DFT results

Crystal	Space group	System	Theory	Remark	Shortest distance from Ge to its first shell of neighbours [Å]
Sn2Ge3SSe4	Cm, #8	+0.5% biaxial strain in the (001) plane	r²SCAN	doubtful: the differences between the cells may be largely numerical noise or rounding	2.426